| Compound | Symmetry | System | Theory | Remark | Reduction of the lattice thermal conductivity at 300 K [%] | Added thermal resistivity at 300 K [m K/kW] |
|---|---|---|---|---|---|---|
| 4H-SiC | P63mc | Li replacing C, 4H, C(k) site, q = +1, off-center Li (vacancy-interstitial-like), no phonon-carrier scattering, n_def = 1×10²⁰ cm⁻³, orientational average | HSE06 (partly with r2SCAN force constants) + T-matrix and Boltzmann transport | the same calculation in r2SCAN missed its lab check on dopants that give free carriers; the defect's scattering is probably a little low; from a small supercell, whose images affect the defect strongly | 68 | 4.5 |